{"compound": "(100)-oriented tetragonal Ca2Au2Pb surface", "space_group": "P4/mbm", "system": "4.0 Å slab", "method": "revPBE", "remark": "doubtful", "DOS near E_F (about ±0.2 eV) [states/eV per atom]": 0.575}
{"compound": "(110)-oriented CsCl-type RuTi surface", "system": "12.9 Å slab", "method": "DFT-PBEsol", "DOS near E_F (about ±0.2 eV) [states/eV per atom]": 0.624}